Crystal & Space group & System & Theory & Remark & Result \\
\hline
IrSi & #62 & freestanding (001) thin film (t = 1.88 nm), 24-atomic-layer slab, both surfaces Si-terminated, unrelaxed spacing of 0.89 Å to the subsurface Ir layer, T = 300 K, transport along [010] & r²SCAN & not checked against measurements & ballistic conductance per width (Fermi level shifted by -0.2 eV) 14.1 G₀/nm; ballistic conductance per width (Fermi level shifted by -0.1 eV) 14.2 G₀/nm; ballistic conductance per width (Fermi level shifted by +0.1 eV) 15.4 G₀/nm; ballistic conductance per width (Fermi level shifted by +0.2 eV) 15.7 G₀/nm \\
reaction of SiH$_{2}$(CH$_{3}$)$_{2}$ with H$_{2}$O$_{2}$ in water to give SiH(OH)(CH$_{3}$)$_{2}$ and H$_{2}$O & - & 1 M undissociated species in pure water, implicit solvent only & PBE0-D3(BJ)/SMD//B3LYP-D4 & checked against only a few measurements & Gibbs energy of reaction at 25 °C -423.6 kJ/mol \\
zircon-type HfSiO$_{4}$ & - & $\mathrm{Sb_{Hf}}$, q = -2, S = 1/2, near-D2d symmetry & DD-PBE0 on HSE06 geometries & this charge is never the stable one & net spin on all the Hf atoms 0.06 electrons; net spin on all the O atoms 0.44 electrons; net spin on all the Sb atoms 0.48 electrons; net spin on all the Si atoms 0.02 electrons \\
reaction Cu(Me-amd)* → Cu(CH3NC(CH3)NCH2)* + H* on Al-terminated θ-CuAl2(001) precovered with 16.4 H per nm² & - & 1.46 nm² cell, Me-amd: N,N'-dimethylacetamidinate & r²SCAN+rVV10//rev-vdW-DF2 & the same calculation in rev-vdW-DF2 missed its lab check on clean surfaces' barriers; the surface itself rearranges; the layer rearranges into a higher form than its reference, and a lower one may exist; an adsorbed state may be short-lived; it may split as it lands; the barrier may be too high, as the path starts above the reactants' lowest state; the search may have missed a lower arrangement of the layer; may include a further rebuilding of the surface & activation barrier from the adsorbed reactant 1.50 eV \\
clean anatase TiO$_{2}$ (001) slab & - & etch step *OH + *OH → *O + H2O(g) (H2O forming from OH and a neighbouring OH; once the site has reacted with 2 HBr), in-plane supercell area: 1.28 nm2 & r²SCAN+rVV10 & the reference surface relaxed to a lower form; the saddle covers only a later part of the step; the surface is metastable, as it has a lower form & Bader charge of the reacting H atom at the transition state 0.64 e \\
bare Mo(110) surface & - & C atom (bonded to 2 H, C and Si) of intact adsorbed (3-aminopropyl)triethoxysilane, adsorbed at a surface density of 0.65 × 10¹⁴ per cm² & PBEsol ΔSCF on r²SCAN+rVV10 geometries & not checked against measurements & core-level C 1s binding-energy shift (relative to C bonded to 2 H, C and Si in gaseous APTES, after adding the adsorbate-free surface's work function) 0.02 eV \\
GaF$_{3}$(01$\bar{1}$2) at its fivefold site & - & reaction Ga(CF3COO)* + F* + CF3COOH(g) → Ga(CF3COO)2* + HF(g) at a top Ga atom (originally bonded to 5 F), in-plane supercell area: 2.01 nm2 & ωB97M-V//r²SCAN+rVV10 & not checked against measurements; a state may be metastable & reaction energy of the ligand's uptake -0.20 eV \\
α-cristobalite SiO$_{2}$(101) slab bearing 4.9 single silanols (≡Si-OH) per square nanometer of surface & - & band of the O-H stretch of OH bonded to Y (one mode per cell) at the reacting site before the step Y-O-H* + HfCl4 → Y-O-HfCl3* + HCl (earlier: YCp3 binds at O-H and loses Cp as CpH, then H2O replaces the grafted group's Cp with OH, releasing CpH (twice)), slab model with a cell area of 1.6 nm² & rev-vdW-DF2 & not checked against measurements; one OH had gained or lost an atom beforehand, which the equation doesn't show & infrared intensity (per cell, field normal to the surface) 76 km/mol \\
monoclinic ZrO$_{2}$ & #14 & $\mathrm{C_{O}}$-$\mathrm{Al_{Zr}}$ associate, defect charge +2, O site with CN = 3, C1 point symmetry & RPBE at r²SCAN's lattice & - & mean distance from C to 2 O neighbours (for the defect's C) 1.369 Å; mean distance from Al to 3 O neighbours (for the defect's Al) 1.872 Å \\
Ta$_{2}$C & #164 & F at a vacancy trap on the Ta sublattice, F with 3 neighboring Ta, incl. vacancy formation, μ_F from HF with H$_{2}$ released, μ_Ta from pure Ta & r²SCAN+rVV10 on rescaled r²SCAN geometries & not checked against measurements & solution energy (without zero-point energy) 4.45 eV; solution energy (with zero-point energy from r2SCAN) 4.40 eV \\
HfZrO4 & Pc & Sr on Hf's site next to W on Hf's site, an ordered alloy, in its lowest form at each charge & r²SCAN & not checked against measurements & relaxation volume (charge -2, Fermi level at the valence band top) 13.0 Å³; relaxation volume (charge -2, Fermi level at the conduction band bottom) 8.8 Å³ \\
hydroxyl-terminated monoclinic HfO$_{2}$($\bar{1}$11) with 2.3 terminal and 2.3 bridged OH per nm² & - & band of the torsion of OH bonded to Hf (one mode per cell) at the reacting site before the step O-H* + Ru(EtCp)(dmpd) → O-Ru(EtCp)* + Hdmpd (dmpd = 2,4-dimethylpentadienyl), slab model with a cell area of 1.3 nm² & rev-vdW-DF2 & not checked against measurements & infrared intensity (per cell, field normal to the surface) 15 km/mol \\
Cu substituting for Mo at the tetragonal MoSi$_{2}$(110)/Ta-terminated WC-type TaN(0001) coincidence interface & - & areal solute density 1/0.71 nm⁻², commensurate 4:9 surface cells, θ = 0.1°, ε(TaN) = 2.8%, 2.5% & r²SCAN & not checked against measurements; an idealized interface, with no sites tried inside the TaN & segregation energy from a substitutional site in bulk MoSi2 (negative if bound) (most stable site) -2.41 eV \\
Ni$_{2}$Si & #62 & freestanding (001) thin film (t = 1.75 nm), 30-atomic-layer slab, both surfaces Ni-terminated, unrelaxed spacing of 0.64 Å to the subsurface Si layer, T = 300 K, transport along [010] & r²SCAN & not checked against measurements & ballistic conductance per width (Fermi level shifted by -0.2 eV) 10.9 G₀/nm; ballistic conductance per width (Fermi level shifted by -0.1 eV) 11.7 G₀/nm; ballistic conductance per width (Fermi level shifted by +0.1 eV) 13.2 G₀/nm; ballistic conductance per width (Fermi level shifted by +0.2 eV) 15.1 G₀/nm \\
amorphous 2:3:1 indium-gallium-zinc oxide & - & O atom (bonded to 3 In at 2.05 to 2.11 Å), pristine structure from quench run 7 & HSE06 on r²SCAN geometries & such values missed their lab check; a learned potential made the glass & quadrupole coupling C_Q of ¹⁷O 4.39 MHz \\
gas-phase protolytic release of cyclopentadiene from CpRu(CO)2Et by HBr, leaving Ru(C$_{2}$H$_{5}$)Br(CO)$_{2}$ & - & - & ωB97M-V//ωB97X-D3(BJ) & - & Eckart tunneling factor at the highest transition state (100 °C) 1; Eckart tunneling factor at the highest transition state (200 °C) 1; Eckart tunneling factor at the highest transition state (300 °C) 1; Eckart tunneling factor at the highest transition state (400 °C) 1 \\
amorphous In-Ga-Zn oxide (In:Ga:Zn = 1:3:2) & - & Ga atom (neighbours O at 1.87, 1.91, 1.94 and 1.96 Å; H at 1.82 Å; nearest metal Zn at 3.11 Å; 1.82 Å from the defect) at interstitial H (charge -1; as H on metal; nearest metals Ga at 1.8 Å, In at 2.1 Å, Ga at 2.5 Å, Zn at 2.6 Å and Ga at 2.6 Å) & HSE06 ΔSCF on r²SCAN geometries & not checked against measurements; a learned potential made the glass; usually not the lowest form at this charge; without the cell's charged background, about 0.2 eV higher per unit of positive charge & core-level Ga 2p binding-energy shift (relative to its element's mean in the defect-free film) -0.62 eV \\
amorphous InGaO_x (In/Ga = 3/1) & - & In atom (bonded to 5 O at 2.10 to 2.24 Å), pristine structure from quench run 7 & r²SCAN & such values missed their lab check, which had only other elements; a learned potential made the glass; the sign means little, as η is near 1 & quadrupole coupling C_Q of ¹¹⁵In -238 MHz; field-gradient asymmetry η 0.96 \\
dissociation of adsorbed Al(CH$_{3}$)$_{3}$Cl into adsorbed Al(CH$_{3}$)$_{2}$Cl and CH$_{3}$ on the Al-terminated NiAl(100) surface & - & - & rev-vdW-DF2 & - & Al-C distance in the transition state (breaking bond) 2.36 Å; magnitude of the transition state's imaginary frequency (rigid slab) 35 cm-1; net Bader charge on the adsorbate in the transition state -1.21 e; zero-point correction to the forward barrier -0.01 eV \\
bare Co(0001) surface & - & C atom (bonded to H and 2 N; C-N 1.33 to 1.35 Å) of intact adsorbed 1,2,4-triazole, adsorbed at a surface density of 1.19 × 10¹⁴ per cm² & r²SCAN+rVV10 & - & bond length C-H 1.08 Å; height above the adsorbate-free surface's top heavy atom 3.2 Å \\
the gas-phase protolysis SiF(OH)3 + H2O → Si(OH)4 + HF & - & - & transition-state theory with Eckart tunneling on PW6B95-D3(BJ)//ωB97X-D3(BJ) & the same calculation in ωB97M-V missed its lab check on rates & log10 of the rate constant in cm³ molecule⁻¹ s⁻¹ (100 °C, high-pressure limit) -28.1; log10 of the rate constant in cm³ molecule⁻¹ s⁻¹ (200 °C, high-pressure limit) -25.3; log10 of the rate constant in cm³ molecule⁻¹ s⁻¹ (300 °C, high-pressure limit) -23.4; log10 of the rate constant in cm³ molecule⁻¹ s⁻¹ (400 °C, high-pressure limit) -22.0 \\
clean C54-TiSi$_{2}$(001) slab & - & N atom (bonded to 2 C and Si) of intact adsorbed SiH3(NiPr2), adsorbed at a surface density of 0.64 × 10¹⁴ per cm² & r²SCAN on r²SCAN+rVV10 geometries & the thin slab distorts; the surface is metastable, as it has a lower form; a bond of the surface opens & Bader charge of N (ground state) -1.52 e; Bader charge of N (with the core hole, counting its charge) -1.33 e; adsorbate's gain of Bader electrons with the core hole (which overstates the charge transfer) 0.53 \\
amorphous 1:2:1 indium-gallium-zinc oxide & - & O atom (bonded to 1 In, 1 Ga and 1 Zn; 3.74 Å from the defect) at an O vacancy (charge 0; the missing O was bonded to 1 In and 2 Ga; nearest metals Ga at 1.5 Å, Ga at 1.8 Å, In at 2.9 Å, In at 2.9 Å and Zn at 3.2 Å) & HSE06 on r²SCAN geometries & such values missed their lab check; a learned potential made the glass & quadrupole coupling C_Q of ¹⁷O 5.04 MHz \\
CF$_{4}$ + bare wurtzite ZnO(10$\bar{1}$0) system & - & intact molecule, surface coverage 0.75 nm^-2 & r²SCAN+rVV10 & - & shortest nonbonded distance from adsorbate F to surface Zn 2.52 Å; largest change in C-F bond length on adsorption 0.021 Å \\
TiSi & #62 & diffusion of interstitial Co, b < c < a & r²SCAN & - & Bader charge of Co (in the lowest state) -1.05 e; magnetic moment of Co (in the lowest state) 0 μB; relaxation volume (in the lowest state) 13.3 Å³; shortest Co-Ti distance (in the lowest state) 2.24 Å; shortest Co-Si distance (in the lowest state) 2.30 Å \\
TaC & Fm-3m & in tension along [110], other stresses relaxed & r²SCAN & past the first instability in r2SCAN & volume change (at 25% tensile strain) 12.1 %; volume change (at 27.5% tensile strain) 13.5 %; volume change (at 30% tensile strain) 14.8 %; volume change (at 32.5% tensile strain) 16.5 %; volume change (at 35% tensile strain) 18.0 %; volume change (at 37.5% tensile strain) 19.5 % \\
clean titanium (0001) surface & - & ordered monolayer of the phosphonic acid C10H6F17O3P (R-PO(OH)2 → RPO3H* + ½ H2, R = 1H,1H,2H,2H-perfluorodecyl), 2.69 molecules/nm², 1 per cell & r²SCAN+rVV10 on rev-vdW-DF2 geometries & not checked against measurements; r2SCAN+rVV10's magnetism here may be an artefact & work function of the uncoated surface 4.62 eV \\
TaSi$_{2}$ & #180 & La diffusion by exchange with a vacancy, substitutional on the Si site, paired with V_Si & optB86b-vdW on r²SCAN geometries & the same calculation in r2SCAN missed its lab check & activation energy of diffusion at a fixed vacancy concentration 0.05 eV \\
rhombohedral InSe & - & $\mathrm{Sn_{Se}}$, substitutional site 3a, coordination number 3 with In ligands, mean bond length at the site 2.65 Å & HSE & a charge may not be stable & highest stable charge 2 e \\
Si-I & - & defect pair of vanadium in an interstitial position and an Au substitutional, N↑ − N↓ equivalent to 2 μB at q = +2 and 1 μB at q = +1 & HISS & may be a broken-symmetry spin state; such values missed their lab check & emission width at 0 K (electron capture at charge +2) 0.12 eV \\
zinc blende GaSb & #216 & $\mathrm{Bi_{Ga}}$ & r²SCAN+rVV10 with HSE06 band edges & an unsure finite-size correction; unreliable, as a larger cell changes the relaxation energy greatly & relaxation energy (hole capture at charge 0) 0.42 eV \\
Si$_{3}$H$_{8}$(a) → SiH$_{3}$SiHSiH$_{3}$(a) + H(a) on Si-terminated Mo$_{3}$Si(110) predosed to a coverage of 14.8 F atoms/nm² & - & periodic surface cell of 1.35 square nanometres & r²SCAN+rVV10//rev-vdW-DF2 & the same calculation in rev-vdW-DF2 missed its lab check on clean surfaces' barriers; the surface itself rearranges; the layer rearranges into a lower form than its reference; counts from the reactant's rearranged layer; may include a further rebuilding of the surface & reverse activation barrier from the separately adsorbed products 0.98 eV \\